DFT results

Formula & Space group & System & Method & Calculated minimum vertical band gap [eV] \\
\hline
Mg2HgZn2Te5 & R3m & +2.25% shear strain between [0001] and [11-20] & DD-r2SCANH & 1.741 \\
FrAg$_4$Br$_5$ (francium silver bromide) & No. 71 & - & PBEsol0 & 2.488 \\